{"compound": "Li3ScAs2", "space_group": "P-3m1", "method": "r2SCAN meta-GGA", "mass density [g/cc]": 3.740, "avg. NN distance r_NN [angstrom]": 2.557, "length of lattice vector a [angstrom]": 4.126, "c [angstrom]": 6.494, "average distance from the Sc site to its 14 nearest neighbors [angstrom]": 3.082}
{"compound": "Na₂MgCuF₆", "space_group": "R3", "method": "DFT (PBEsol)", "volume [A^3/atom]": 12.0}